DFT results

Be2Zn3SSe4 (#8), (010) surface, thickness t = 3.8 Å; HISS; ionisation energy: 7.0 eV
sodium thallium bromide Na3Tl2Br5 (#12), (100) surface, thickness t = 12.6 Å; mBEEF; ionisation energy: 6.6 eV
tin platinum sulfide Sn2PtS6, neutral tin vacancy in a sheet, 27-atom host supercell; DFT-r2SCAN; ionisation energy: 5.8 eV
rhombohedral NdOF (R-3m), (0001) surface, 13.0 Å film; HISS; ionisation energy: 7.3 eV